Task: estimate the r2SCAN+rVV10 result for a Cl atom (in Cl3Hf; bonded to Hf, and to 2 Zn of the surface) of reacted HfCl4 (split into Cl3Hf (on F, O and Zn) and Cl (on Zn)) on fluorinated wurtzite ZnO(10-10), with 11.9 F per nm² (coverage 0.75 per nm²) (remark: the surface is metastable, as it has a lower form; other products may be lower).
Answer: bond length d(Cl-Hf) 2.70 Å, shortest Cl(adsorbate)–Zn(surface) bond length 2.42 Å, longest Cl–Zn bond length to the surface 2.49 Å and height relative to the topmost heavy atom of the surface before adsorption 0.4 Å

Q: What does r2SCAN+rVV10 give for a Cl atom (bonded to Hf; one of 2 alike) of intact adsorbed HfCl4 on O-covered Ir(111) (0.25 ML, fcc sites, 2×2) (coverage 0.98 per nm²)?
A: The bond length d(Cl-Hf) is 2.34 Å and the height relative to the topmost heavy atom of the surface before adsorption is 2.2 Å.

Task: estimate the r2SCAN+rVV10 result for a Cl atom (in Cl3Hf; bonded to Hf) of reacted HfCl4 (split into Cl3Hf (on Mo and O) and Cl (on Mo)) on Mo(110), with half a layer of O in threefold hollows (2×1) (coverage 0.89 per nm²) (remark: other products may be lower).
Answer: bond length d(Cl-Hf) 2.33 Å and height relative to the topmost heavy atom of the surface before adsorption 3.6 Å

Task: estimate the r2SCAN+rVV10 result for a Cl atom (in Cl3H2HfO3Si; bonded to Hf; one of 3 alike) of the adsorbed product of the step Si-O-H* + HfCl4 → Si-O-HfCl3* + HCl (earlier: SiCl4 binds at O-H and loses Cl as HCl, then H2O replaces the grafted group's Cl with OH, releasing HCl (three times)) on α-cristobalite SiO2(101) with 4.9 single silanols per nm² (coverage 0.61 per nm²) (remark: the product may have lower forms).
Answer: bond length d(Cl-Hf) 2.38 Å and height relative to the topmost heavy atom of the surface before adsorption 2.6 Å

Q: What does r2SCAN+rVV10 give for a Cl atom (in Cl3Hf; bonded to Hf, and to Ti of the surface; one of 3 alike) of the adsorbed product of the step HfCl4 → HfCl3* + Cl* on clean (100) surface of TiN (coverage 0.86 per nm²) (remark: the program warned about the relaxation's electronic state; the product may have lower forms)?
A: The bond length d(Cl-Hf) is 2.36 Å, the Cl–Ti(surf) bond length is 2.64 Å and the height relative to the topmost heavy atom of the surface before adsorption is 2.6 Å.

Task: estimate the r2SCAN+rVV10 result for a Cl atom (bonded to Hf of the surface) of reacted HCl (split into Cl (on Hf) and H (on O)) on hydroxylated (1̄11) face of monoclinic-phase HfO₂ bearing 2.3 terminal and 2.3 bridging OH groups per square nanometer (coverage 0.76 per nm²) (remark: other products may be lower).
Answer: Cl–Hf(surf) bond length 2.48 Å and height relative to the topmost heavy atom of the surface before adsorption 0.9 Å